compound & space group & case & functional & remark & change in relaxed cleavage energy per tungsten atom (energy of segregation from the crystal to the cleaved surface, negative means embrittlement) [eV] & relative change in relaxed cleavage energy compared with the pristine crystal [%] \\
\hline
Rh & Fm-3m, No. 225 & cleavage fracture on a (111) plane decorated with W_Rh substitutional defects, 1 W per 4 primitive in-plane unit cells (planar density 4.0 × 10¹⁴ cm⁻²), electrically neutral cell, fracture plane between layers initially 2.19 Å apart & r²SCAN & this method missed its lab check; r2SCAN probably overstates the clean faces' magnetism & 0.59 & 8.4 \\